Calculations on RhSc6As2 (space group P-62m) with r²SCAN yield a ħω_p of 2.03 eV, an RMS Fermi velocity of 2.59 ×10⁵ m/s, a figure of merit ρ0λ of 32.5 ×10⁻¹⁶ Ω m², a min. plasma freq. of 1.33 eV, a max. plasma freq. of 2.98 eV and a resistivity–mean free path product along the best axis of 15.6 ×10⁻¹⁶ Ω m².